With r2SCAN+rVV10, we obtain for an F atom (bonded to La of the surface; accepting 3 H bonds from O) of reacted XeF2 (split into Xe (with no bond to the surface) and 2 × F (on La)) on hydroxylated (0001) slab of hexagonal La<sub>2</sub>O<sub>3</sub> (OH coverage: 10.0 nm⁻²) (adsorbate coverage of 0.83 per nm²) (remark: one of several forms of this termination; the surface is metastable, as it has a lower form; other products may be lower) a bond length F-La (to the surface) of 2.36 Å, a shortest hydrogen-bond length from H to its acceptor (accepted from O) of 1.83 Å and a height above the adsorbate-free surface's top heavy atom of 0.7 Å.